Calculated properties

a-InGaZnO4 obtained at a quenching rate of 270 K ps⁻¹, O atom (bonded to 1 In, 2 Ga and 1 Zn at 1.90 to 2.27 Å), pristine, quenched model 7 | r²SCAN with semicore states (remark: such values missed their lab check; a learned potential made the glass; the sign means little, as η is near 1) | C_Q (e²qQ/h) of ¹⁷O: -2.14 MHz